Relaxed structures from a DFT study of Cr on Si's site at the threading edge (a-type) dislocation in SiC (P63mc)

They can include metastable forms and reference structures, such as a clean host or a free molecule. Learned potentials proposed many of the starting structures, and made any amorphous part.

The defect in the dipole's cell (C240CrSi239, charge -2, net moment 2 μB), relaxed in r2SCAN:
480
Lattice="13.9724 -16.1839 0.0157 16.7774 16.1839 -0.0009 0 0 10.0766" pbc="T T T"
Si 7.486 -5.973 0.009
Si 10.504 -5.943 0.008
Si 3.017 -3.264 0.01
Si 8.913 -3.337 0.018
Si 11.86 -3.201 0.009
Si 9.961 -0.53 0.012
Si 16.038 -0.377 0.014
Si 23.337 -0.291 0.014
Si 4.034 2.114 0
Si 7.65 2.082 0.027
Si 22.545 2.536 0.024
Si 19.816 2.59 0.009
Si 21.181 5.193 0.008
Si 19.652 7.728 0.004
Si 18.175 10.349 0.002
Si 21.205 10.251 0.006
Si 16.815 13.049 0
Si 4.825 -0.767 0.076
Si 7.136 -0.815 0.12
Si 19.163 -0.226 0.086
C 19.739 2.596 1.843
C 14.823 -13.961 1.896
C 10.41 -11.255 1.889
C 13.482 -11.272 1.896
C 16.613 -11.303 1.903
C 8.988 -8.599 1.886
C 12.032 -8.608 1.892
C 15.113 -8.582 1.898
C 18.232 -8.564 1.903
C 21.331 -8.548 1.905
C 7.485 -6.005 1.881
C 10.508 -5.972 1.889
C 13.535 -5.904 1.895
C 16.628 -5.833 1.899
C 22.904 -5.77 1.901
C 19.766 -5.73 1.908
C 5.966 -3.455 1.866
C 8.927 -3.379 1.89
C 3.03 -3.254 1.891
C 11.867 -3.232 1.897
C 14.902 -3.162 1.896
C 24.615 -3.081 1.904
C 18.045 -3.032 1.904
C 21.395 -2.975 1.881
C 7.341 -0.779 1.931
C 4.693 -0.666 1.926
C 10.061 -0.558 1.887
C 1.84 -0.489 1.875
C 12.993 -0.46 1.89
C 16.008 -0.386 1.901
C 26.529 -0.415 1.897
C 29.59 -0.443 1.896
C 23.437 -0.314 1.892
C 19.013 -0.079 1.925
C 4.068 2.117 1.884
C 7.49 2.051 1.905
C 10.78 2.209 1.882
C 13.882 2.3 1.881
C 25.464 2.3 1.883
C 28.494 2.25 1.891
C 16.84 2.421 1.862
C 22.524 2.477 1.872
C 5.809 4.812 1.89
C 8.972 4.878 1.897
C 12.102 4.972 1.888
C 15.154 5.047 1.881
C 24.167 5.017 1.883
C 18.158 5.116 1.877
C 21.177 5.148 1.875
C 10.469 7.664 1.889
C 13.561 7.701 1.885
C 16.611 7.725 1.882
C 19.651 7.702 1.88
C 22.721 7.654 1.879
C 21.204 10.227 1.88
C 18.18 10.339 1.884
C 12.056 10.385 1.886
C 15.14 10.381 1.885
C 16.821 13.035 1.887
C 13.766 13.062 1.886
Si 13.191 -14.857 2.525
Si 11.902 -12.162 2.523
Si 15.003 -12.179 2.522
Si 10.488 -9.495 2.524
Si 13.559 -9.491 2.524
Si 16.665 -9.487 2.523
Si 19.786 -9.515 2.523
Si 8.997 -6.863 2.526
Si 5.95 -6.816 2.525
Si 12.032 -6.84 2.525
Si 15.1 -6.776 2.524
Si 18.218 -6.709 2.524
Si 21.329 -6.687 2.527
Si 7.463 -4.287 2.525
Si 4.462 -4.236 2.525
Si 10.434 -4.22 2.529
Si 13.426 -4.115 2.524
Si 16.53 -4.012 2.524
Si 26.14 -4.008 2.531
Si 22.974 -3.948 2.54
Si 19.732 -3.847 2.535
Si 6.007 -1.743 2.537
Si 8.757 -1.636 2.539
Si 3.206 -1.491 2.538
Si 11.594 -1.444 2.522
Si 14.59 -1.369 2.518
Si 24.908 -1.299 2.54
Si 28.002 -1.344 2.529
Si 17.727 -1.211 2.527
Si 5.626 1.012 2.484
Si 9.297 1.158 2.505
Cr 21.021 1.189 2.462
Si 2.346 1.264 2.505
Si 12.447 1.314 2.511
Si 15.483 1.396 2.514
Si 26.897 1.357 2.526
Si 23.864 1.468 2.525
Si 18.404 1.59 2.497
Si 4.191 3.924 2.5
Si 7.412 3.879 2.509
Si 10.592 4.01 2.507
Si 13.684 4.088 2.512
Si 25.622 4.067 2.518
Si 16.698 4.173 2.51
Si 22.614 4.174 2.519
Si 19.695 4.269 2.514
Si 8.927 6.71 2.513
Si 24.217 6.749 2.521
Si 12.036 6.772 2.514
Si 15.101 6.815 2.516
Si 18.132 6.845 2.518
Si 21.18 6.848 2.523
Si 19.671 9.423 2.523
Si 10.483 9.482 2.514
Si 13.589 9.485 2.515
Si 16.644 9.477 2.519
Si 18.276 12.088 2.523
Si 15.261 12.151 2.517
Si 17.067 14.81 2.515
Si 21.898 -1.286 2.617
C 13.234 -14.862 4.424
C 11.925 -12.169 4.419
C 15.02 -12.181 4.422
C 10.498 -9.506 4.415
C 13.569 -9.497 4.42
C 16.67 -9.486 4.425
C 19.789 -9.529 4.431
C 8.998 -6.88 4.41
C 12.034 -6.853 4.417
C 5.947 -6.828 4.405
C 15.1 -6.782 4.424
C 18.222 -6.714 4.431
C 21.331 -6.698 4.434
C 4.463 -4.257 4.395
C 7.464 -4.32 4.398
C 10.432 -4.251 4.412
C 13.411 -4.132 4.419
C 16.52 -4.018 4.429
C 26.168 -4.021 4.431
C 19.75 -3.834 4.44
C 6.008 -1.808 4.353
C 8.788 -1.72 4.41
C 3.246 -1.514 4.411
C 11.568 -1.476 4.414
C 14.555 -1.393 4.414
C 28.063 -1.358 4.423
C 22.042 -1.329 4.366
C 24.996 -1.316 4.425
C 17.699 -1.239 4.418
C 5.528 1.09 4.406
C 9.326 1.185 4.403
C 2.366 1.27 4.414
C 12.403 1.304 4.415
C 26.95 1.345 4.419
C 15.409 1.383 4.415
C 23.944 1.408 4.406
C 20.989 1.464 4.441
C 18.265 1.635 4.392
C 7.402 3.831 4.416
C 4.189 3.938 4.408
C 10.583 4.007 4.41
C 13.661 4.077 4.413
C 22.621 4.149 4.402
C 25.643 4.05 4.413
C 16.663 4.18 4.408
C 19.658 4.294 4.392
C 8.92 6.695 4.416
C 24.218 6.734 4.408
C 12.034 6.764 4.414
C 15.093 6.813 4.41
C 18.122 6.848 4.403
C 21.178 6.839 4.4
C 19.671 9.414 4.401
C 10.492 9.466 4.419
C 13.598 9.478 4.413
C 16.65 9.473 4.407
C 15.287 12.141 4.409
C 18.294 12.077 4.403
C 17.117 14.795 4.411
C 22.992 -3.983 4.45
Si 14.848 -13.968 5.044
Si 10.419 -11.267 5.043
Si 13.496 -11.28 5.042
Si 16.623 -11.307 5.037
Si 8.984 -8.615 5.043
Si 12.034 -8.617 5.043
Si 15.116 -8.586 5.041
Si 18.236 -8.575 5.041
Si 21.331 -8.564 5.043
Si 7.48 -6.021 5.046
Si 10.499 -5.986 5.046
Si 13.526 -5.911 5.043
Si 16.623 -5.835 5.042
Si 19.769 -5.736 5.041
Si 5.977 -3.471 5.049
Si 3.06 -3.267 5.037
Si 11.837 -3.247 5.042
Si 14.874 -3.167 5.041
Si 24.651 -3.087 5.046
Si 18.033 -3.024 5.046
Si 4.809 -0.676 5.008
Si 12.933 -0.47 5.044
Si 15.951 -0.373 5.041
Si 26.601 -0.425 5.044
Si 23.514 -0.349 5.021
Si 18.922 0.041 5.045
Si 7.496 1.877 5.029
Si 4.059 2.125 5.015
Si 10.77 2.204 5.026
Si 28.525 2.24 5.045
Si 13.846 2.282 5.04
Si 25.483 2.28 5.043
Si 22.495 2.362 5.017
Si 19.7 2.566 5.018
Si 5.819 4.782 5.024
Si 8.955 4.835 5.021
Si 12.09 4.959 5.03
Si 15.138 5.04 5.036
Si 24.159 4.983 5.038
Si 18.144 5.11 5.036
Si 21.17 5.11 5.03
Si 10.47 7.645 5.03
Si 22.715 7.636 5.041
Si 13.563 7.693 5.034
Si 16.613 7.718 5.037
Si 19.653 7.689 5.038
Si 21.208 10.218 5.042
Si 18.194 10.33 5.037
Si 12.071 10.375 5.034
Si 15.155 10.374 5.036
Si 16.857 13.027 5.036
Si 13.803 13.057 5.032
Si 22.916 -5.79 5.051
Si 8.91 -3.413 5.053
Si 21.445 -2.954 5.063
Si 7.337 -0.884 5.101
Si 9.989 -0.573 5.052
Si 1.918 -0.496 5.054
Si 29.654 -0.452 5.051
Si 16.781 2.427 5.053
C 14.847 -13.964 6.938
C 10.424 -11.251 6.929
C 13.491 -11.269 6.932
C 16.615 -11.304 6.933
C 8.997 -8.585 6.924
C 12.034 -8.598 6.931
C 15.113 -8.582 6.935
C 18.232 -8.577 6.94
C 21.331 -8.557 6.943
C 7.485 -5.998 6.921
C 10.496 -5.951 6.928
C 13.526 -5.897 6.933
C 16.622 -5.841 6.94
C 19.757 -5.744 6.942
C 5.954 -3.498 6.911
C 8.873 -3.353 6.923
C 3.042 -3.275 6.908
C 11.825 -3.222 6.928
C 14.875 -3.162 6.933
C 18.02 -3.059 6.943
C 24.602 -3.07 6.944
C 5.126 -0.787 6.891
C 6.771 -0.84 6.942
C 9.817 -0.556 6.937
C 2.029 -0.505 6.938
C 12.887 -0.468 6.93
C 15.927 -0.404 6.926
C 26.596 -0.421 6.936
C 29.673 -0.449 6.94
C 18.943 -0.281 6.899
C 23.547 -0.342 6.909
C 4.084 2.118 6.924
C 7.58 2.066 6.934
C 10.801 2.225 6.927
C 28.524 2.247 6.934
C 13.876 2.296 6.931
C 25.5 2.296 6.929
C 16.854 2.378 6.935
C 22.609 2.532 6.888
C 19.726 2.594 6.899
C 5.823 4.789 6.927
C 8.989 4.888 6.919
C 12.107 4.983 6.923
C 15.159 5.041 6.925
C 24.19 5.045 6.917
C 18.152 5.129 6.914
C 21.175 5.177 6.898
C 10.468 7.673 6.927
C 13.565 7.707 6.925
C 16.612 7.734 6.92
C 19.646 7.716 6.913
C 22.721 7.672 6.917
C 21.198 10.228 6.916
C 18.183 10.343 6.917
C 12.055 10.393 6.928
C 15.146 10.389 6.923
C 16.847 13.037 6.919
C 13.779 13.066 6.922
C 22.885 -5.749 6.951
C 21.323 -2.88 6.961
Si 22.32 0.841 7.545
Si 9.117 3.072 7.546
Si 21.184 3.479 7.548
Si 7.384 5.76 7.548
Si 10.515 5.849 7.549
Si 16.507 -13.11 7.565
Si 13.339 -13.048 7.565
Si 11.975 -10.37 7.563
Si 15.072 -10.387 7.562
Si 18.224 -10.436 7.561
Si 8.945 -10.321 7.563
Si 7.484 -7.711 7.565
Si 10.514 -7.706 7.565
Si 13.562 -7.688 7.563
Si 16.662 -7.666 7.561
Si 19.777 -7.615 7.562
Si 5.959 -5.174 7.566
Si 8.963 -5.093 7.57
Si 11.969 -5.005 7.563
Si 15.029 -4.959 7.561
Si 18.144 -4.875 7.561
Si 24.489 -4.869 7.565
Si 21.316 -4.779 7.565
Si 4.585 -2.487 7.551
Si 7.339 -2.539 7.578
Si 10.249 -2.332 7.564
Si 13.266 -2.256 7.559
Si 16.345 -2.188 7.56
Si 26.254 -2.193 7.565
Si 23.076 -2.082 7.564
Si 19.517 -2.038 7.555
Si 3.756 0.338 7.564
Si 8.075 0.319 7.592
Si 0.555 0.447 7.557
Si 11.24 0.446 7.563
Si 14.308 0.516 7.563
Si 25.147 0.532 7.563
Si 28.2 0.479 7.568
Si 17.311 0.607 7.567
Si 20.111 0.917 7.561
Si 5.836 2.911 7.557
Si 12.278 3.188 7.556
Si 27.051 3.168 7.565
Si 15.316 3.264 7.567
Si 24.102 3.313 7.556
Si 18.245 3.399 7.562
Si 13.61 5.919 7.555
Si 16.639 5.981 7.558
Si 19.656 5.998 7.558
Si 22.705 5.956 7.561
Si 21.188 8.516 7.561
Si 8.903 8.585 7.552
Si 12.018 8.593 7.553
Si 15.096 8.617 7.556
Si 18.143 8.599 7.557
Si 19.731 11.167 7.558
Si 13.634 11.287 7.553
Si 16.705 11.268 7.555
Si 18.427 13.907 7.555
Si 15.38 13.962 7.552
C 8.938 -10.312 9.447
C 7.489 -7.694 9.445
C 5.963 -5.146 9.441
C 4.53 -2.474 9.436
C 7.412 -2.518 9.447
C 3.567 0.37 9.436
C 8.305 0.369 9.449
C 11.357 0.471 9.447
C 17.452 0.621 9.449
C 20.412 0.907 9.446
C 22.037 0.857 9.439
C 15.359 3.284 9.445
C 24.077 3.322 9.43
C 18.289 3.405 9.424
C 21.197 3.536 9.408
C 13.623 5.933 9.449
C 16.651 5.988 9.443
C 19.658 6.021 9.436
C 22.713 5.98 9.437
C 21.192 8.531 9.443
C 15.093 8.625 9.448
C 18.137 8.609 9.445
C 19.716 11.173 9.448
C 13.615 11.295 9.45
C 16.687 11.278 9.449
C 18.376 13.918 9.448
C 15.332 13.97 9.448
C 14.432 -15.724 9.459
C 16.473 -13.097 9.467
C 13.303 -13.038 9.46
C 11.963 -10.362 9.456
C 15.06 -10.378 9.464
C 18.22 -10.433 9.469
C 10.517 -7.699 9.453
C 13.564 -7.678 9.46
C 16.664 -7.66 9.465
C 19.775 -7.605 9.47
C 22.876 -7.591 9.471
C 8.985 -5.083 9.452
C 11.987 -4.991 9.458
C 15.046 -4.949 9.461
C 18.156 -4.867 9.466
C 24.475 -4.861 9.467
C 21.316 -4.782 9.469
C 10.308 -2.311 9.455
C 13.319 -2.241 9.457
C 16.396 -2.177 9.463
C 26.207 -2.188 9.466
C 23.026 -2.088 9.469
C 19.585 -2.042 9.485
C 14.402 0.534 9.454
C 25.025 0.545 9.458
C 28.121 0.488 9.46
C 5.832 2.881 9.459
C 9.155 3.1 9.458
C 12.321 3.209 9.451
C 27.018 3.181 9.451
C 7.384 5.769 9.456
C 10.527 5.866 9.455
C 12.015 8.604 9.452
Si 14.8 -13.959 10.083
Si 13.47 -11.263 10.082
Si 16.6 -11.301 10.083
Si 10.402 -11.241 10.081
Si 8.988 -8.576 10.083
Si 12.028 -8.591 10.082
Si 15.108 -8.575 10.081
Si 18.23 -8.573 10.081
Si 21.331 -8.55 10.083
Si 13.535 -5.883 10.081
Si 16.629 -5.829 10.079
Si 19.756 -5.743 10.083
Si 22.884 -5.745 10.079
Si 5.964 -3.429 10.08
Si 14.91 -3.14 10.08
Si 24.572 -3.053 10.083
Si 18.052 -3.035 10.082
Si 21.32 -2.914 10.064
Si 1.909 -0.492 10.068
Si 12.975 -0.446 10.081
Si 26.494 -0.405 10.086
Si 29.593 -0.438 10.086
Si 10.854 2.236 10.073
Si 13.937 2.31 10.075
Si 25.439 2.313 10.081
Si 28.473 2.256 10.083
Si 16.933 2.392 10.07
Si 5.823 4.785 10.067
Si 9.005 4.901 10.074
Si 12.128 4.992 10.072
Si 24.17 5.045 10.083
Si 15.183 5.05 10.073
Si 18.181 5.126 10.079
Si 10.474 7.68 10.07
Si 13.569 7.714 10.072
Si 16.618 7.735 10.076
Si 22.724 7.684 10.081
Si 12.045 10.404 10.069
Si 15.136 10.395 10.074
Si 13.746 13.079 10.072

The defect in the dipole's cell (C240CrSi239, charge -1, net moment 3 μB), relaxed in r2SCAN:
480
Lattice="13.9724 -16.1839 0.0157 16.7774 16.1839 -0.0009 0 0 10.0766" pbc="T T T"
Si 19.75 -5.741 0.013
Si 3.008 -3.27 0.006
Si 8.908 -3.332 0.008
Si 11.862 -3.199 0.008
Si 18.05 -3.043 0.011
Si 9.958 -0.526 0.007
Si 26.484 -0.41 0.014
Si 23.318 -0.298 0.027
Si 4.044 2.11 0.009
Si 7.651 2.095 0.022
Si 16.807 13.045 0
Si 4.809 -0.772 0.075
Si 7.118 -0.804 0.111
Si 19.178 -0.247 0.085
C 16.837 2.412 1.841
C 19.702 2.617 1.827
C 14.833 -13.967 1.9
C 10.417 -11.256 1.892
C 13.487 -11.277 1.899
C 16.622 -11.312 1.908
C 8.994 -8.597 1.884
C 12.034 -8.608 1.894
C 15.114 -8.588 1.902
C 18.232 -8.566 1.908
C 21.33 -8.544 1.91
C 7.484 -6.01 1.877
C 10.505 -5.966 1.888
C 13.533 -5.904 1.897
C 16.622 -5.841 1.902
C 22.895 -5.761 1.906
C 19.761 -5.73 1.915
C 5.959 -3.472 1.85
C 8.912 -3.369 1.884
C 3.022 -3.263 1.888
C 11.859 -3.227 1.896
C 14.897 -3.163 1.899
C 18.036 -3.05 1.907
C 24.606 -3.081 1.908
C 21.378 -2.943 1.901
C 7.305 -0.767 1.934
C 4.678 -0.68 1.926
C 1.831 -0.494 1.876
C 10.041 -0.549 1.886
C 12.983 -0.458 1.89
C 15.997 -0.382 1.89
C 26.51 -0.417 1.905
C 29.579 -0.446 1.9
C 23.39 -0.32 1.919
C 18.986 -0.112 1.939
C 4.097 2.099 1.896
C 7.5 2.055 1.903
C 10.776 2.211 1.891
C 28.498 2.247 1.895
C 13.88 2.299 1.877
C 25.467 2.297 1.888
C 22.573 2.486 1.863
C 5.815 4.814 1.894
C 8.974 4.883 1.9
C 12.099 4.973 1.888
C 15.15 5.042 1.875
C 24.185 5.025 1.879
C 18.14 5.125 1.867
C 21.175 5.143 1.877
C 10.466 7.67 1.892
C 13.558 7.7 1.885
C 16.603 7.726 1.879
C 19.646 7.697 1.878
C 22.721 7.651 1.878
C 21.199 10.218 1.875
C 18.174 10.334 1.882
C 12.051 10.386 1.888
C 15.133 10.381 1.884
C 16.814 13.032 1.887
C 13.757 13.062 1.888
Si 13.196 -14.861 2.529
Si 11.909 -12.164 2.527
Si 15.01 -12.184 2.525
Si 10.494 -9.495 2.526
Si 13.562 -9.494 2.527
Si 16.668 -9.491 2.527
Si 19.786 -9.509 2.527
Si 9.001 -6.861 2.524
Si 5.947 -6.819 2.522
Si 12.033 -6.838 2.526
Si 15.099 -6.781 2.528
Si 18.214 -6.709 2.531
Si 21.321 -6.681 2.534
Si 7.458 -4.295 2.515
Si 4.45 -4.248 2.515
Si 10.429 -4.214 2.522
Si 13.424 -4.114 2.526
Si 16.524 -4.022 2.536
Si 26.131 -4.008 2.535
Si 22.963 -3.94 2.549
Si 19.715 -3.847 2.55
Si 5.982 -1.771 2.51
Si 8.737 -1.625 2.52
Si 3.191 -1.502 2.533
Si 11.586 -1.439 2.522
Si 14.586 -1.369 2.526
Si 24.882 -1.308 2.547
Si 27.986 -1.348 2.534
Si 5.702 0.982 2.472
Si 9.29 1.171 2.505
Si 2.361 1.256 2.506
Si 12.448 1.316 2.512
Si 15.48 1.39 2.512
Si 23.9 1.441 2.543
Si 26.904 1.353 2.531
Si 18.372 1.575 2.506
Si 4.204 3.916 2.501
Si 7.418 3.893 2.5
Si 10.593 4.014 2.508
Si 13.682 4.085 2.51
Si 25.635 4.066 2.525
Si 16.689 4.162 2.506
Si 22.645 4.23 2.53
Si 19.658 4.312 2.522
Si 8.926 6.72 2.516
Si 12.033 6.774 2.515
Si 15.095 6.81 2.514
Si 24.227 6.761 2.523
Si 18.119 6.85 2.517
Si 21.177 6.852 2.523
Si 19.662 9.418 2.52
Si 10.476 9.49 2.519
Si 13.582 9.484 2.516
Si 16.635 9.475 2.518
Si 15.251 12.149 2.518
Si 18.266 12.081 2.521
Si 17.055 14.806 2.516
Si 17.682 -1.251 2.564
Si 21.074 1.833 2.642
Si 21.83 -1.25 2.667
C 5.962 -1.858 4.328
C 13.245 -14.866 4.428
C 11.932 -12.173 4.423
C 15.028 -12.188 4.425
C 10.502 -9.506 4.417
C 13.57 -9.502 4.423
C 16.674 -9.495 4.43
C 19.789 -9.524 4.436
C 9.002 -6.874 4.407
C 12.03 -6.852 4.417
C 5.944 -6.828 4.402
C 15.094 -6.792 4.428
C 18.217 -6.718 4.437
C 21.326 -6.693 4.44
C 4.444 -4.275 4.388
C 7.458 -4.325 4.392
C 10.424 -4.241 4.406
C 13.399 -4.131 4.421
C 16.504 -4.038 4.437
C 26.156 -4.016 4.436
C 8.764 -1.702 4.401
C 3.234 -1.523 4.408
C 11.544 -1.466 4.416
C 14.538 -1.388 4.419
C 28.042 -1.358 4.428
C 17.622 -1.268 4.416
C 24.939 -1.311 4.431
C 21.832 -1.236 4.442
C 5.643 1.059 4.415
C 9.26 1.172 4.421
C 2.398 1.26 4.417
C 12.386 1.305 4.416
C 26.954 1.343 4.424
C 15.41 1.371 4.407
C 23.946 1.416 4.419
C 18.298 1.605 4.355
C 21.076 1.634 4.392
C 4.207 3.924 4.411
C 7.408 3.865 4.414
C 10.577 4.003 4.413
C 13.659 4.072 4.409
C 25.651 4.054 4.419
C 16.667 4.161 4.403
C 22.653 4.202 4.406
C 19.654 4.301 4.397
C 8.921 6.705 4.419
C 12.029 6.762 4.415
C 15.09 6.806 4.408
C 18.115 6.847 4.4
C 21.176 6.845 4.4
C 24.23 6.753 4.408
C 19.661 9.408 4.398
C 10.485 9.473 4.422
C 13.591 9.477 4.414
C 16.642 9.471 4.405
C 15.277 12.141 4.411
C 18.284 12.073 4.401
C 17.108 14.791 4.412
C 22.977 -3.966 4.456
C 19.734 -3.837 4.452
Cr 19.394 -0.119 4.733
Si 14.865 -13.972 5.048
Si 10.429 -11.267 5.047
Si 13.502 -11.284 5.045
Si 16.63 -11.314 5.041
Si 8.995 -8.607 5.044
Si 12.038 -8.616 5.045
Si 15.116 -8.592 5.045
Si 18.234 -8.571 5.047
Si 21.33 -8.553 5.048
Si 7.48 -6.029 5.042
Si 10.5 -5.982 5.044
Si 13.525 -5.912 5.045
Si 16.615 -5.841 5.049
Si 19.76 -5.729 5.049
Si 5.956 -3.518 5.045
Si 8.904 -3.424 5.048
Si 3.047 -3.278 5.034
Si 11.834 -3.241 5.042
Si 14.869 -3.165 5.041
Si 4.795 -0.695 5.001
Si 12.934 -0.475 5.043
Si 15.998 -0.407 5.027
Si 26.573 -0.427 5.05
Si 23.442 -0.346 5.036
Si 7.499 2.013 5.039
Si 4.099 2.113 5.022
Si 10.757 2.202 5.036
Si 28.534 2.237 5.049
Si 13.853 2.273 5.035
Si 16.815 2.381 5.034
Si 22.557 2.442 5.039
Si 19.672 2.555 5.03
Si 5.816 4.803 5.03
Si 8.969 4.86 5.026
Si 12.094 4.956 5.031
Si 15.142 5.026 5.032
Si 24.185 5.013 5.045
Si 18.134 5.107 5.035
Si 21.167 5.119 5.034
Si 22.716 7.638 5.041
Si 10.47 7.653 5.033
Si 13.561 7.689 5.034
Si 16.605 7.715 5.035
Si 19.644 7.685 5.036
Si 21.196 10.203 5.039
Si 18.184 10.325 5.035
Si 12.064 10.377 5.037
Si 15.147 10.372 5.036
Si 16.846 13.023 5.036
Si 13.791 13.056 5.036
Si 22.908 -5.778 5.056
Si 24.633 -3.088 5.055
Si 18.003 -3 5.054
Si 21.414 -2.946 5.074
Si 7.281 -1.026 5.098
Si 9.977 -0.566 5.062
Si 1.909 -0.502 5.056
Si 29.643 -0.454 5.054
Si 25.495 2.281 5.053
C 14.856 -13.968 6.942
C 10.43 -11.251 6.933
C 13.496 -11.273 6.936
C 16.622 -11.309 6.937
C 9.002 -8.58 6.925
C 12.037 -8.599 6.932
C 15.114 -8.588 6.939
C 18.233 -8.578 6.946
C 21.331 -8.553 6.948
C 7.485 -5.998 6.917
C 10.496 -5.948 6.926
C 13.524 -5.899 6.935
C 16.617 -5.849 6.945
C 19.754 -5.745 6.949
C 5.955 -3.497 6.907
C 8.875 -3.351 6.915
C 3.04 -3.277 6.905
C 11.822 -3.22 6.927
C 14.869 -3.165 6.935
C 5.134 -0.783 6.875
C 6.777 -0.808 6.888
C 9.815 -0.551 6.939
C 2.03 -0.508 6.939
C 12.885 -0.467 6.931
C 29.669 -0.452 6.942
C 15.93 -0.415 6.921
C 26.586 -0.423 6.94
C 18.972 -0.33 6.865
C 23.535 -0.342 6.918
C 4.1 2.114 6.926
C 7.585 2.087 6.936
C 10.797 2.225 6.932
C 28.529 2.244 6.938
C 13.877 2.29 6.925
C 25.505 2.296 6.937
C 16.868 2.354 6.921
C 22.619 2.544 6.898
C 19.737 2.585 6.896
C 5.827 4.794 6.932
C 8.993 4.896 6.922
C 12.108 4.981 6.923
C 15.161 5.032 6.919
C 18.152 5.123 6.912
C 24.2 5.054 6.923
C 21.177 5.178 6.901
C 10.468 7.677 6.929
C 13.564 7.704 6.925
C 16.609 7.73 6.918
C 19.644 7.714 6.912
C 22.722 7.673 6.916
C 21.196 10.226 6.913
C 18.18 10.341 6.915
C 12.052 10.394 6.931
C 15.142 10.387 6.923
C 16.843 13.035 6.92
C 13.774 13.066 6.926
C 22.881 -5.747 6.956
C 18.01 -3.072 6.953
C 24.595 -3.069 6.953
C 21.321 -2.892 6.972
Si 4.581 -2.491 7.546
Si 19.504 -2.028 7.55
Si 17.369 0.555 7.516
Si 22.312 0.846 7.549
Si 20.101 0.879 7.529
Si 18.244 3.383 7.549
Si 21.181 3.478 7.545
Si 13.345 -13.051 7.569
Si 16.514 -13.111 7.569
Si 11.982 -10.371 7.566
Si 15.076 -10.389 7.566
Si 18.225 -10.431 7.567
Si 8.956 -10.316 7.566
Si 7.487 -7.712 7.563
Si 10.52 -7.704 7.565
Si 13.566 -7.689 7.565
Si 16.661 -7.667 7.566
Si 19.775 -7.609 7.568
Si 5.957 -5.181 7.563
Si 8.965 -5.096 7.567
Si 11.972 -5.003 7.563
Si 15.029 -4.96 7.564
Si 18.138 -4.876 7.564
Si 24.484 -4.869 7.57
Si 21.311 -4.774 7.574
Si 7.346 -2.547 7.569
Si 10.255 -2.331 7.563
Si 13.27 -2.256 7.559
Si 16.346 -2.192 7.558
Si 26.245 -2.196 7.569
Si 23.061 -2.089 7.572
Si 3.754 0.341 7.566
Si 8.097 0.335 7.585
Si 0.552 0.444 7.56
Si 11.25 0.448 7.566
Si 14.326 0.506 7.555
Si 25.136 0.528 7.569
Si 28.194 0.475 7.571
Si 5.837 2.925 7.568
Si 9.129 3.088 7.556
Si 12.287 3.186 7.555
Si 15.328 3.246 7.551
Si 27.058 3.167 7.569
Si 24.114 3.321 7.561
Si 7.387 5.771 7.553
Si 10.522 5.856 7.552
Si 13.614 5.913 7.552
Si 16.636 5.974 7.553
Si 19.651 5.994 7.555
Si 22.708 5.957 7.561
Si 21.185 8.512 7.558
Si 8.903 8.591 7.556
Si 12.018 8.594 7.554
Si 15.093 8.614 7.555
Si 18.138 8.595 7.555
Si 19.726 11.162 7.556
Si 13.629 11.286 7.555
Si 16.7 11.265 7.555
Si 18.42 13.903 7.555
Si 15.374 13.959 7.554
C 8.946 -10.309 9.448
C 7.49 -7.695 9.443
C 5.961 -5.15 9.435
C 8.981 -5.079 9.449
C 4.523 -2.477 9.429
C 7.402 -2.506 9.434
C 3.564 0.367 9.435
C 8.291 0.374 9.441
C 11.352 0.472 9.448
C 14.403 0.531 9.449
C 17.469 0.605 9.438
C 20.41 0.902 9.438
C 22.034 0.859 9.44
C 15.362 3.277 9.432
C 24.086 3.325 9.436
C 18.288 3.4 9.415
C 21.197 3.536 9.411
C 13.624 5.93 9.447
C 16.648 5.986 9.438
C 19.657 6.017 9.435
C 22.715 5.979 9.438
C 21.191 8.527 9.44
C 15.09 8.624 9.447
C 18.134 8.606 9.443
C 19.712 11.169 9.445
C 16.683 11.275 9.449
C 18.37 13.914 9.446
C 15.327 13.967 9.449
C 14.427 -15.727 9.46
C 16.483 -13.103 9.473
C 13.308 -13.041 9.464
C 11.968 -10.363 9.459
C 15.065 -10.383 9.468
C 18.223 -10.434 9.474
C 10.52 -7.696 9.453
C 13.566 -7.68 9.463
C 16.664 -7.664 9.469
C 19.774 -7.605 9.475
C 22.874 -7.588 9.475
C 11.986 -4.989 9.458
C 15.044 -4.951 9.464
C 18.152 -4.874 9.47
C 24.471 -4.861 9.472
C 21.311 -4.781 9.481
C 10.303 -2.308 9.453
C 13.316 -2.24 9.458
C 16.394 -2.184 9.465
C 26.2 -2.189 9.47
C 19.585 -2.056 9.496
C 23.016 -2.088 9.479
C 25.014 0.543 9.47
C 28.113 0.485 9.465
C 5.838 2.884 9.466
C 9.158 3.106 9.464
C 12.321 3.208 9.452
C 27.022 3.18 9.456
C 7.386 5.772 9.46
C 10.529 5.87 9.457
C 12.015 8.605 9.453
C 13.611 11.295 9.451
Si 16.932 2.372 10.049
Si 19.808 2.575 10.049
Si 14.805 -13.963 10.087
Si 13.476 -11.266 10.085
Si 16.606 -11.303 10.087
Si 10.409 -11.241 10.084
Si 8.994 -8.573 10.082
Si 12.032 -8.59 10.083
Si 15.11 -8.578 10.085
Si 18.231 -8.571 10.086
Si 21.33 -8.544 10.088
Si 7.485 -5.976 10.081
Si 10.506 -5.939 10.082
Si 13.537 -5.883 10.083
Si 16.628 -5.831 10.084
Si 22.877 -5.74 10.084
Si 5.955 -3.434 10.065
Si 14.911 -3.141 10.084
Si 24.563 -3.054 10.086
Si 21.305 -2.909 10.074
Si 1.9 -0.497 10.068
Si 12.981 -0.447 10.081
Si 16.046 -0.382 10.081
Si 29.585 -0.443 10.089
Si 10.857 2.238 10.077
Si 13.942 2.304 10.069
Si 25.446 2.308 10.083
Si 28.476 2.252 10.086
Si 22.552 2.534 10.066
Si 5.826 4.794 10.07
Si 9.009 4.91 10.076
Si 12.13 4.992 10.072
Si 15.182 5.042 10.067
Si 18.175 5.121 10.068
Si 24.178 5.052 10.078
Si 21.179 5.195 10.082
Si 10.473 7.686 10.072
Si 13.567 7.712 10.071
Si 16.613 7.731 10.073
Si 19.647 7.725 10.078
Si 22.724 7.683 10.079
Si 21.2 10.245 10.078
Si 18.169 10.344 10.077
Si 12.04 10.404 10.072
Si 15.13 10.393 10.074
Si 13.738 13.076 10.074
